Calculated properties

r²SCAN gives Rb<sub>5</sub>TlO<sub>4</sub> in #59 a density of 4.69 g/cm³, an energy above competing phases of 32 meV/atom and a cohesive energy of 2.89 eV/atom.
r²SCAN+rVV10 gives Lu<sub>2</sub>OSe<sub>2</sub> in #62 a density of 8.52 g/cm³, an energy above competing phases of 25 meV/atom and a cohesive energy of 6.21 eV/atom.
Measurements on TlLa5Se8 (Th3P4 type, I-43d) find a density of 6.64 g/cm³ (X-ray). r²SCAN+rVV10 predicts that TlLa<sub>5</sub>Se<sub>8</sub> in #82 has a density of 6.69 g/cm³, an energy above competing phases of -10 meV/atom and a cohesive energy of 5.39 eV/atom.
r²SCAN gives Ta<sub>4</sub>AlB<sub>4</sub> in #71 (ISPIN = 1) a density of 12.61 g/cm³, a cohesive energy of 7.36 eV/atom and a states at Fermi level of 0.63 per eV per atom.
r²SCAN gives Ti3SbH3 in Pm-3n a density of 5.82 g/cm³, an energy above competing phases of 12 meV/atom, a cohesive energy of 3.92 eV/atom and a states at Fermi level of 0.35 per eV per atom.
r²SCAN+rVV10 gives Li<sub>2</sub>GeTeO<sub>6</sub> in #146 a density of 5.55 g/cm³ and a cohesive energy of 4.44 eV/atom.
GGA-PBE predicts that monoclinic K2CaHfTe4 in P2/m has a density of 4.79 g/cm³, an energy above competing phases of 17 meV/atom and a cohesive energy of 3.61 eV/atom.
r²SCAN+U gives double perovskite Ba2MnMoO6 in Fm-3m a density of 6.28 g/cm³ and an energy above competing phases of -41 meV/atom.
r²SCAN predicts that Rb<sub>2</sub>MgCdBr<sub>6</sub> in #83 has a density of 4.16 g/cm³, an energy above competing phases of 29 meV/atom and a cohesive energy of 2.85 eV/atom.
r²SCAN gives RbNa<sub>2</sub>BO<sub>3</sub> in #59 a density of 3.32 g/cm³, an energy above competing phases of -31 meV/atom and a cohesive energy of 4.66 eV/atom.
r²SCAN gives Fe<sub>3</sub>NiRhIr<sub>3</sub> in #160 a density of 14.36 g/cm³, a cohesive energy of 5.82 eV/atom and a states at Fermi level of 0.327 per eV per atom.
As measured, CrCl2 (Pnnm) has a density of 2.88 g/cm³ (298 K) and a cohesive energy of 3.58 eV per atom (heats of formation). r²SCAN+rVV10 predicts that CrCl2 in Immm has a density of 2.81 g/cm³, an energy above competing phases of 62 meV/atom and a cohesive energy of 3.51 eV/atom.
r²SCAN predicts that BaSrHg<sub>2</sub>O<sub>4</sub> in #12 has a density of 6.52 g/cm³, an energy above competing phases of 7 meV/atom and a cohesive energy of 3.82 eV/atom.
r²SCAN gives CaGdMg<sub>2</sub>Au<sub>4</sub> in #123 a density of 10.27 g/cm³, an energy above competing phases of 30 meV/atom, a cohesive energy of 3.62 eV/atom and a states at Fermi level of 0.52 per eV per atom.
Experiment gives NiSi (Pnma) a density of 5.97 g/cm³ (orthorhombic, calculated from X-ray lattice constants). r²SCAN predicts that MnP-type NiSi in #62 has a density of 6.06 g/cm³, a cohesive energy of 5.14 eV/atom and a states at Fermi level of 0.249 per eV per atom.
r²SCAN predicts that RhPtGa in #62 has a density of 14.24 g/cm³ and a states at Fermi level of 0.506 per eV per atom.